Simulation summary

Task: estimate the r2SCAN result for Ni2Si on GaAs(110).
Answer: interface energy 1.48 J/m²

Q: What does r2SCAN give for Ni deposited on Si(111)?
A: The interface energy is -1.68 J/m².

Q: What does r2SCAN give for ZrSi2 deposited on InAlAs2(001)?
A: The interface energy is -0.0539 J/m².

Task: estimate the r2SCAN result for Ti2AlC deposited on AlGaAs2(001).
Answer: interface energy 0.327 J/m²

Q: What does r2SCAN give for Sr deposited on Ge(001)?
A: The interface energy is -1.69 J/m².

Q: What does r2SCAN give for CoSi2 on CdSe(10-10)?
A: The interface energy is 1.71 J/m².

Task: estimate the r2SCAN result for ErSi on Ge(110).
Answer: interface energy -0.535 J/m²

Q: What does r2SCAN give for TiSi deposited on InGaAs2(001)?
A: The interface energy is 0.728 J/m².

Task: estimate the r2SCAN result for Pb deposited on ZnSe(110).
Answer: interface energy 0.301 J/m²

Task: estimate the r2SCAN result for HfSi2 deposited on SiGe(110).
Answer: interface energy 1.32 J/m²

Task: estimate the r2SCAN result for ZrSi2 deposited on Cd2SeTe(001).
Answer: interface energy -0.128 J/m²

Task: estimate the r2SCAN result for Er3Si5 on Si(111).
Answer: interface energy 0.359 J/m²

Q: What does r2SCAN give for In deposited on Ge(001)?
A: The interface energy is 0.459 J/m².

Q: What does r2SCAN give for Au deposited on InAlP2(110)?
A: The interface energy is 0.554 J/m².

Task: estimate the r2SCAN result for Yb deposited on GaSb(110).
Answer: interface energy -3.17 J/m²

Task: estimate the r2SCAN result for YAs deposited on CdSe(10-10).
Answer: interface energy -0.862 J/m²

Q: What does r2SCAN give for Os deposited on Si(111)?
A: The interface energy is 1.00 J/m².

Q: What does r2SCAN give for Pt2Si deposited on AlGaAs2(110)?
A: The interface energy is 0.622 J/m².

Q: What does r2SCAN give for Ca deposited on AlAs(001)?
A: The interface energy is -2.31 J/m².

Q: What does r2SCAN give for CaGe2 deposited on InP(110)?
A: The interface energy is 0.0157 J/m².

Q: What does r2SCAN give for In deposited on In2AsP(110)?
A: The interface energy is 0.403 J/m².

Task: estimate the r2SCAN result for ZrGe deposited on Ge(001).
Answer: interface energy 1.41 J/m²

Q: What does r2SCAN give for Ru2Si deposited on CdS(0001)?
A: The interface energy is 1.40 J/m².

Q: What does r2SCAN give for NiSi2 on InAlP2(001)?
A: The interface energy is 0.683 J/m².